Calculated properties

Crystal; Case; Method; Remark; Result
two-atom system of uncharged As and Bi in free space; ΔE = E_pair − ΣE_atom, lowest electronic state identified; scalar-relativistic Hartree-Fock; "not checked against measurements; lacks spin-orbit coupling, which matters here"; "interatomic potential at 1.1 Å 154.4 eV; interatomic potential at 1.2 Å 100.5 eV; interatomic potential at 1.3 Å 66.39 eV; interatomic potential at 1.4 Å 44.12 eV; interatomic potential at 1.5 Å 29.23 eV; interatomic potential at 1.6 Å 19.11 eV"
two-atom system of uncharged Na and Cd in free space; ΔE = E_pair − ΣE_atom, lowest electronic state identified; scalar-relativistic ωB97M-V; not checked against measurements; "interatomic potential at 1.8 Å 4.646 eV; interatomic potential at 2 Å 2.480 eV; interatomic potential at 2.2 Å 1.292 eV; interatomic potential at 2.4 Å 0.624 eV; interatomic potential at 2.6 Å 0.254 eV; interatomic potential at 2.8 Å 0.059 eV"
two-atom system of uncharged Sc and Cr in free space; ΔE = E_pair − ΣE_atom, lowest electronic state identified; scalar-relativistic PBE0; not checked against measurements; "interatomic potential at 1.8 Å 0.581 eV; interatomic potential at 2 Å 0.132 eV"
two-atom system of uncharged Be and Mo in free space; ΔE = E_pair − ΣE_atom, lowest electronic state identified; scalar-relativistic LDA; not checked against measurements; "interatomic potential at 0.8 Å 80.95 eV; interatomic potential at 0.9 Å 49.02 eV; interatomic potential at 1 Å 29.62 eV; interatomic potential at 1.1 Å 18.10 eV; interatomic potential at 1.2 Å 11.42 eV; interatomic potential at 1.3 Å 7.541 eV"
an isolated pair of neutral N and Tc atoms; lowest electronic state found, relative to the separate atoms; scalar-relativistic LDA; not checked against measurements; "interatomic potential at 1 Å 26.47 eV; interatomic potential at 1.1 Å 10.97 eV; interatomic potential at 1.2 Å 1.903 eV; interatomic potential at 1.3 Å -3.246 eV; interatomic potential at 1.4 Å -5.970 eV"
two-atom system of uncharged Al and Xe in free space; ΔE = E_pair − ΣE_atom, lowest electronic state identified; scalar-relativistic ωB97M-V; not checked against measurements; "interatomic potential at 0.6 Å 790.3 eV; interatomic potential at 0.7 Å 487.1 eV; interatomic potential at 0.8 Å 304.4 eV; interatomic potential at 0.9 Å 197.8 eV; interatomic potential at 1 Å 134.4 eV; interatomic potential at 1.1 Å 94.71 eV"
two-atom system of uncharged Si and Sb in free space; ΔE = E_pair − ΣE_atom, lowest electronic state identified; scalar-relativistic PBE0; not checked against measurements; interatomic potential at 2.2 Å -2.578 eV
an isolated pair of neutral P and Re atoms; lowest electronic state found, relative to the separate atoms; scalar-relativistic MP2; not checked against measurements; "interatomic potential at 0.25 Å 10431.0 eV; interatomic potential at 0.6 Å 864.4 eV; interatomic potential at 0.7 Å 510.6 eV; interatomic potential at 0.8 Å 313.8 eV"